DFT results

With r²SCAN+U, we obtain for BaNi2(AsO4)2 [R-3] a formation energy of -1.84 eV atom⁻¹. With r²SCAN+rVV10, we obtain for Li3SbO4 [P2/c] a formation energy of -2.07 eV atom⁻¹. Calculations on CuAu-ordered Ga0.5Al0.5As with r²SCAN+rVV10 yield a formation energy of -0.52 eV atom⁻¹. Calculations on HgCd2Te2Se [Cmc21] with r²SCAN+rVV10 yield a formation energy of -0.43 eV atom⁻¹. Calculations on ScTiNi2Sn2 [P-4m2] with r²SCAN yield a formation energy of -0.60 eV atom⁻¹. With r²SCANh, we obtain for ordered Mg0.5Cd0.5SiP2 [I-4] a formation energy of -0.42 eV atom⁻¹. Calculations on HfTe4 [P4/mcc] with r²SCAN yield a formation energy of -0.58 eV atom⁻¹. With HSE06+D3, we obtain for La3Sc5O12 [Ia-3d] a formation energy of -3.70 eV atom⁻¹. Calculations on L12 LaPd3 [Pm-3m] with r²SCAN yield a formation energy of -0.82 eV atom⁻¹. Calculations on Si2Te [R-3m] with vdW-DF-cx yield a formation energy of 0.24 eV atom⁻¹. With r²SCAN, we obtain for CuInSeS [I212121] a formation energy of -0.60 eV atom⁻¹. With r²SCAN+U+rVV10, we obtain for ilmenite-type TiSnO3 [R-3] a formation energy of -2.55 eV atom⁻¹. Calculations on YPaTe4 [R-3m] with r²SCANh yield a formation energy of -1.18 eV atom⁻¹. Calculations on HfCrSi [Pnma] with r²SCAN yield a formation energy of -0.60 eV atom⁻¹. With r²SCAN+rVV10, we obtain for HoCu2In [Fm-3m] a formation energy of -0.40 eV atom⁻¹. With r²SCAN, we obtain for Au8GeS6 [Pna21] a formation energy of -0.09 eV atom⁻¹.